DFT results

formula  system  method  remark  bond dissociation energy (BDE) at 0 K [eV]
reaction CH2FCF2(g) → C2HF3(g) + H(g)  parent molecule: 1,1,2-trifluoroethyl radical  PBE0-D3(BJ)//ωB97X-D3(BJ)  not checked against measurements  1.88
the gas-phase dissociation BHF → BH + F  -  B2GP-PLYP-D3(BJ)//ωB97X-D3(BJ)  not checked against measurements  6.43
the gas-phase dissociation c-C4H8 → C4H7 (SMILES [CH]1CCC1) + H  parent molecule: cyclobutane  PBE0-D3(BJ)//ωB97X-D3(BJ)  not checked against measurements  4.02
the gas-phase dissociation AlMe → Al + CH3  -  CCSD(T)//ωB97X-D3(BJ)  not checked against measurements  3.04
reaction MoO2ClI(g) → MoOClI(g) + O(g)  -  B2GP-PLYP-D3(BJ)//ωB97X-D3(BJ)  not checked against measurements  6.41
separation of gas-phase Mo(OH) into neutral Mo and OH fragments  -  r2SCAN-D4//ωB97X-D3(BJ)  not checked against measurements  3.54
reaction TeCl4(g) → TeCl3(g) + Cl(g)  -  r2SCAN-D4//ωB97X-D3(BJ)  not checked against measurements  2.48
dissociation of gaseous FeS into Fe and S atoms  -  PBE0-D3(BJ)//ωB97X-D3(BJ)  not checked against measurements  3.38
the gas-phase dissociation MoCp2Br2 → MoCpBr2 + Cp  -  ωB97M-V//ωB97X-D3(BJ)  not checked against measurements  2.68
reaction SbH2(SiH3)(g) → SbH(SiH3)(g) + H(g)  -  B2GP-PLYP-D3(BJ)//ωB97X-D3(BJ)  not checked against measurements  2.68
the gas-phase dissociation GeCl2(NH2)2 → GeCl(NH2)2 + Cl  -  B2GP-PLYP-D3(BJ)//ωB97X-D3(BJ)  not checked against measurements  4.09
separation of gas-phase Y(OH) into neutral Y and OH fragments  -  r2SCAN-D4//ωB97X-D3(BJ)  not checked against measurements; an atom's spin-orbit lowering may be too small  5.28
gas-phase dissociation SeH(OMe) → SeH + OCH3  -  r2SCAN-D4//ωB97X-D3(BJ)  not checked against measurements  1.96
the gas-phase dissociation C2F5COF → CF2CFO + CF3  parent molecule: pentafluoropropionyl fluoride  PBE0-D3(BJ)//ωB97X-D3(BJ)  not checked against measurements  3.27
gas-phase dissociation AsH(NHMe)2 → AsH(NHMe) + NHMe  -  CCSD(T)//ωB97X-D3(BJ)  not checked against measurements  2.64
loss of SH from AlH2(SH) to give AlH2 in the gas phase  -  B2GP-PLYP-D3(BJ)//ωB97X-D3(BJ)  not checked against measurements  4.07
gas-phase dissociation MoCpH(CO)3 → MoH(CO)3 + Cp  -  ωB97M-V//ωB97X-D3(BJ)  not checked against measurements  5.03
the gas-phase dissociation As(SiH3) → As + SiH3  -  ωB97M-V//ωB97X-D3(BJ)  not checked against measurements  2.48
gas-phase dissociation AlMe3(SMe2) → AlMe2(SMe2) + CH3  -  CCSD(T)//ωB97X-D3(BJ)  not checked against measurements  3.60
the gas-phase dissociation AlCl2(StBu) → AlCl2 + StBu  -  r2SCAN-D4//ωB97X-D3(BJ)  not checked against measurements  3.68
reaction MoSF4(g) → MoSF3(g) + F(g)  -  ωB97M-V//ωB97X-D3(BJ)  not checked against measurements  4.29
the gas-phase dissociation AlCl2(OSiMe3) → AlCl(OSiMe3) + Cl  -  B2GP-PLYP-D3(BJ)//ωB97X-D3(BJ)  not checked against measurements  4.97
gas-phase dissociation WCl5(OEt) → WCl4(OEt) + Cl  -  PBE0-D3(BJ)//ωB97X-D3(BJ)  not checked against measurements  2.37
reaction As(O)H(g) → AsH(g) + O(g)  -  B2GP-PLYP-D3(BJ)//ωB97X-D3(BJ)  not checked against measurements  4.61